First-principles data

Formula	System	Theory	Remark	Energy of the transition state less that on the clean surface, both relative to the gas [eV]
reaction CoCp(CO)2* → Co(cyclo[CCHCHCHCH])(CO)2* + H* on Co/Si-terminated CoSi(100) precovered with 20.5 Co per nm²	1.56 nm² cell	optB88-vdW//rev-vdW-DF2	the same calculation in rev-vdW-DF2 missed its lab check on clean surfaces' barriers; it binds differently on the clean surface	-0.44
reaction Ni(CH2CHCH2)(Cp)* → Ni(CH2CHCH)(Cp)* + H* on Al/Ni-terminated NiAl(110) precovered with 12.8 Al per nm²	0.94 nm² cell	optB88-vdW//rev-vdW-DF2	the same calculation in rev-vdW-DF2 missed its lab check on clean surfaces' barriers; the surface itself rearranges; the clean surface was searched harder than the layer; it binds differently on the clean surface	-1.47
reaction Ru(dmpd)2* → Ru(CH3C(CH2)CHC(CH2)CH2)(dmpd)* + H* on Ru(10-15) precovered with 11.8 H per nm²	1.69 nm² cell, dmpd: 2,4-dimethylpentadienyl	rev-vdW-DF2	this method missed its lab check on clean surfaces' barriers; it binds differently on the clean surface	2.42
loss of one Cl atom from adsorbed RhCl(PF3)2 to the Rh(211) surface, leaving Rh(PF3)2* and Cl*, at a boron precoverage of 11.2 atoms per nm²	1.78 nm² cell	rev-vdW-DF2	this method missed its lab check on clean surfaces' barriers; the surface itself rearranges; only an estimate, as no saddle converged; the clean surface's value is doubtful	0.30